SbIn<sub>3</sub>S<sub>4</sub>Te<sub>2</sub> [#8], +0.8% [001] uniaxial strain
functional: DFT-HSE06
computed smallest direct gap: 2.322 eV